Simulation summary

gaseous Hf(CH2SiMe3)Cl2, name: dichloro(trimethylsilylmethyl)hafnium / ωB97M-V//ωB97X-D3(BJ) (remark: not checked against measurements) / adiabatic EA: 1.11 eV
LuPd3 (space group Pm-3m), r2SCAN structure / r2SCAN + spin-orbit coupling + Boltzmann transport with a constant mean free path (remark: not checked against measurements) / transverse ordinary magnetoresistance Δρ/ρ_0 (three-axis mean, B × mean free path = 100 T·nm): 0.65 % / transverse ordinary magnetoresistance Δρ/ρ_0 (three-axis mean, B × mean free path = 1000 T·nm): 24 % / ordinary (orbital) longitudinal magnetoresistance averaged over three axes at a field–mean-free-path product of 100 T nm: 0.24 % / ordinary (orbital) longitudinal magnetoresistance averaged over three axes at a field–mean-free-path product of 1000 T nm: 9.9 %
substitutional Ni (on Ti) at the (011) twin interface in Strukturbericht C54 TiSi2, 3.53 solute atoms per nm², with a the shortest axis and c the longest / r2SCAN + Landauer transport (remark: this method missed its lab check on pure metals' clean boundaries; may not be converged) / solute-induced increase in specific grain boundary resistance: 1.47 fΩ m² / resistance–area product (RA): 2.30 fΩ m² / R̄: 58.4 % / conductance per area from the Landauer formula: 0.2542 ×10¹⁵ S/m²
4H-SiC, F-O pair (F_C–O_i), most stable configuration of each charge state / r²SCAN (remark: not checked against measurements) / (+/0) CTL above the VBM: 2.30 eV / d(E_T − E_V)/dp, +1/0 level: 5 meV/GPa / shift per unit pressure of the (+1/0) trap depth measured from the conduction band edge, E_C − E_T: -3 meV/GPa
gas-phase ion-pair formation e⁻ + SiH2Ph → SiHPh⁺ + H⁻ + e⁻ / ωB97M-V//ωB97X-D3(BJ) (remark: not checked against measurements) / 0 K thermochemical limit for the reaction: 9.82 eV
initially bare AlN(10-10), after replacing 3.2 N per nm² by 3 Cl each, reaction N(surface) + 3/2 Cl2(g) → 3 Cl(surface) + 1/2 N2(g), 0.93 nm² surface cell / RPBE//r2SCAN+rVV10 (remark: not checked against measurements) / mean differential reaction energy over the range from zero to this coverage: -4.96 eV
H2O adsorbed on bare Ir(111), coverage 0.98 per nm², intact / rev-vdW-DF2 / length of the shortest adsorbate-to-surface O-Ir bond: 2.29 angstrom
Mo3S3Br (space group R-3), r2SCAN structure / r2SCAN + spin-orbit coupling / mean Fermi velocity v_F: 1.62 ×10⁵ m/s
monoclinic ZrO2 (space group No. 14), Re atom occupying a Zr lattice site, most stable configuration of each charge state / r²SCAN (remark: not checked against measurements) / defect relaxation volume in charge state +2 at E_F = E_VBM: -6.6 Å3 / trace of the relaxation volume tensor for q = +2, E_F at the CBM: -6.4 Å3
the reaction HCl* → Cl* + H* on Co/Si-terminated CoSi(100) precovered with 8.5 Cl per nm², 1.17 nm² cell / optB88-vdW//rev-vdW-DF2 (remark: the same calculation in rev-vdW-DF2 missed its lab check on clean surfaces' barriers; the surface itself rearranges) / energy barrier for the surface reaction from the adsorbed initial state: 0.91 eV / transition-state energy relative to the gas-phase reactant: 0.64 eV
amorphous Ta2O5, reaction Ta-O + H2 → Ta-H + H-O of one molecule with one Ta-O bond, at one 1.98 Å bond picked for a low transition state and for a low product, with the attacked Ta bonded to 5 O, and the leaving O to 2 Ta at an angle of 105° to the bond / r2SCAN+rVV10 (remark: barely checked against measurements; a learned potential made the glass; other bonds change too; probably about 0.2 eV too low, to judge by coupled cluster on molecules; the search is unsure in glasses with a metal; reducing the cations instead may be far more favourable; the attacked bond doesn't fully break) / relative TS energy ΔE_TS (w.r.t. the gas-phase reactant and guest-free glass): 0.65 eV / barrier to reaction from the molecule's energetically most favourable state beside the bond: 0.73 eV
the reaction Al(CH3CH(CH2)CH3)(Me-amd)* → Al(CH3CH(CH2)CH3)* + Me-amd* on Al/Rh-terminated RhAl(110), Me-amd: N,N'-dimethylacetamidinate / RPBE//rev-vdW-DF2 (remark: this method puts whole depositions too far uphill) / ΔE of reaction with adsorbates at infinite separation: 0.07 eV